DFT results

Calculations on the reaction Ge-Se + H2O → Ge-OH + H-Se of one molecule with one Ge-Se bond in GeSe (amorphous) (one site picked for a low-lying product, d(Ge–Se) = 2.4 Å, ∠Ge–Se–Ge = 94°, attacked Ge bound to 4 Se, leaving Se to 2 Ge) with r2SCAN+rVV10 (remark: not checked against measurements; a learned potential made the glass) yield a pre-reactive complex energy relative to the separated reactants (free molecule and empty glass) of -0.17 eV.